According to PBEsol, Na on B's site in BN in F-43m (charge +1, 3 unpaired electrons) (remark: its small supercell probably lowers the symmetry; from a small supercell, whose images affect the defect strongly) has a distance from Na to N (the 3 nearest N) of 1.90 Å, a stretching force constant between Na and N (the 3 nearest N) of 15.2 eV/Å², a distance from Na to N (the 4th nearest N) of 1.91 Å and a stretching force constant between Na and N (the 4th nearest N) of 13.8 eV/Å².